According to HSE06, oxygen vacancy with incorporated chlorine near the interface between amorphous HfO2 and the amorphous In3GaZn2O8 beneath it (0.5 Å into the a-In3GaZn2O8 from interface 1) (remark: one site in one model; shallow levels aren't counted) has a stable defect charge from VBM to CBM of amorphous In3GaZn2O8 of 1 e.
According to r²SCAN, Ge-on-In substitutional defect near the amorphous Al2O3/amorphous In3GaZn2O8 heterointerface (2.3 Å into the a-In3GaZn2O8 from interface 1) (remark: one site in one model; shallow levels aren't counted) has a stable defect charge from VBM to CBM of amorphous In3GaZn2O8 of 1 e.